According to DFT (r2SCAN), the (0001) surface of WMo3 (R-3m) (5.5 Å film) (remark: doubtful: it includes the strain energy of another functional's geometry) has a surface energy of 3.39 J/m2.
According to PET-OMat-S (machine-learned potential), Ta3Mn3Sn2 (P-6m2) has a shear modulus (Hill average) of 39.59 GPa, a Young's modulus (Hill average) of 106.6 GPa, an elastic constant C11 of 177.8 GPa, an elastic constant C12 of 102.5 GPa, an elastic constant C13 of 67.24 GPa and an elastic constant C33 of 214.4 GPa.
According to DFT (PBEsol), ordered Zr0.5Ti0.5Si (Pmc21) has a lattice constant a of 3.697 Å, a lattice constant b of 5.139 Å and a lattice constant c of 6.739 Å.
At the PW91 level, the (10-10) surface of HfN (P63/mmc) (8.1 Å film) (remark: doubtful: it includes the strain energy of another functional's geometry) shows a surface energy of 2.20 J/m2.